Task: estimate the r2SCAN+D3 result for rhombohedral ZrI2 (R-3).
Answer: ρ 5.57 g/cm3 and E_hull (compound itself excluded from the hull) 67 meV/atom

Task: estimate the r2SCAN meta-GGA result for RbMnOF (Cc).
Answer: ΔE_f -2.17 eV atom⁻¹

Q: What does rev-vdW-DF2 give for rhombohedral Cs2Ta3I6Cl3 (R-3)?
A: The ΔE_f is -1.06 eV atom⁻¹.

Task: estimate the a test of r2SCAN+rVV10's magnetic order (no splitting calculated) result for monoclinic ScCrN2 (C2/m).
Answer: average altermagnetic splitting ⟨ΔE⟩ from HSE06 0.000 eV

Task: estimate the HSE06 hybrid DFT result for monoclinic HBr2 (C2/m).
Answer: calculated E_gap 3.31 eV

Task: estimate the DFT (PBE) result for monoclinic K2TiS3 (C2/c) (NM calculation).
Answer: ΔE_f -1.39 eV atom⁻¹

Q: What does r2SCAN+rVV10 give for trigonal Li2RuTe2 (P-3m1)?
A: The ΔE_f is -0.49 eV atom⁻¹.

Q: What does r2SCAN meta-GGA give for Bi2MgO6 (P42/mnm)?
A: The calculated direct band gap is 0.10 eV.
Experiment gives it a band gap of 1.8 eV (approximate, n-type conducting).